Computed values

At the r2SCAN+rVV10 level, a C atom (in C4F5; bonded to 2 F and C, and to Si of the surface) of reacted hexafluorobutadiene (split into C4F5 (on Ni and Si) and F (on Si)) on bare Pnma-NiSi(010) (shortest cell edge along b) (adsorbed at an areal density of 0.89/nm²) (remark: the thin slab distorts; the surface is metastable, as it has a lower form; other products may be lower) shows a shortest C–F bond of 1.36 Å, a largest bond length d(C–F) of 1.42 Å, a length of the C–C bond of 1.54 Å, an interatomic distance of the C-Si bond (adsorbate to substrate) of 1.97 Å and a z − z(top heavy atom of the adsorbate-free surface) of 1.7 Å.